r2SCAN-L predicts that YbCd (space group Pm-3m) has a density of electronic states g(E) within roughly 0.4 eV on either side of the Fermi level of 0.583 states/eV per atom.
r²SCAN predicts that FeCoSi (iron cobalt silicide) (space group P-62m) has an enthalpy of formation of -0.3 eV/atom.
rev-vdW-DF2 gives RuPb₈ intermetallic (space group P-62m) a volume of 30 Å^3/atom.
optB86b-vdW gives a neutral Nb monovacancy (V_Nb) (next to 4 Ge, 2 Nb, 4 Si and 2 Ti) in Ti₄Nb₄Si₅Ge₃ (space group Pm) (32-atom cell, μi = μi(pure element)) (remark: doubtful: it includes the strain energy of another functional's geometry) an energy of formation of 1.6 eV.
GGA-PBEsol predicts that La₄YCu₅ intermetallic (space group P4/mmm) has a density of electronic states g(E) within roughly 0.2 eV on either side of the Fermi level of 0.964 states/eV per atom.
HSE06 gives Lu4Te2SeS (space group P2/m) an enthalpy of formation of -1.6 eV/atom.
r²SCAN predicts that Bi substituting for Ge (site 1 of 3) in Ba2MgAu3Ge4 (space group P-4m2) (1 in 16) has a density of electronic states g(E) within roughly 0.4 eV on either side of the Fermi level of 0.351 states/eV per atom.
r²SCAN gives a Fe dopant on a Rh site (Fe_Rh) in C15 LaRh₂ (1 out of 16) an electron spin polarization in an energy window around EF of -10.00 %, a net spin magnetisation per cell of 3.342 μB and a max. atomic spin moment ms of 3.147 μB.